Calculated properties

With LDA, we obtain for the (100) facet of Ag<sub>2</sub>GeSSe<sub>2</sub> (Cmc2<sub>1</sub>) (thickness t = 18.2 Å) an IP of 5.59 eV.

Calculations on the (100) surface of Al3AsSb2 (I-4m2) (4.3 Å film) with TASK yield an IP of 5.40 eV.

Calculations on the (100) facet of Sn<sub>2</sub>BeMgAs<sub>4</sub> (I-4) (thickness t = 8.7 Å) with HSE yield an IP of 4.80 eV.

With HISS, we obtain for the (100) facet of Hg<sub>4</sub>PbSe<sub>5</sub> (Imm2) (thickness t = 6.6 Å) an IP of 5.71 eV.

Calculations on the (001) facet of ScSe<sub>2</sub> (C2/m) (thickness t = 20.9 Å) with r2SCAN+rVV10 yield an IP of 5.26 eV.

Calculations on a thin film exposing the (100) face of Sn<sub>2</sub>ZrHfS<sub>8</sub> (thickness ≈ 12 Å, Se substituted for the outermost S) with optB88-vdW yield an IP of 5.90 eV.

Calculations on the (100) surface of Cs2PdH4 (P42/mnm) (6.1 Å film) with GGA-PBEsol yield an IP of 4.15 eV.

With HSE, we obtain for the (100) facet of ordered Mg<sub>0.25</sub>Zn<sub>0.75</sub>O (I4/mmm) (thickness t = 8.5 Å) an IP of 5.64 eV.